Computed values

Task: estimate the r2SCAN result for Al2SnS4 (space group Cmcm).
Answer: crystallographic density Dx 3.781 g/cm³, average nearest-neighbor distance 2.435 Å, lattice parameter a 3.666 Å, length of lattice vector b 12.01 Å, cell parameter along the c axis 12.01 Å and Al-site bond length averaged over the 6 nearest neighbours 2.474 Å